exit-channel complex of the gas-phase Ga(CH3)3 + BBr3 → Ga(CH3)2Br + BBr2CH3 ligand exchange, singlet by ωB97X-D3(BJ) -> B-C distance (bond that the reaction forms) 1.57 Å, B-C Mayer bond order (bond that the reaction forms) 1.28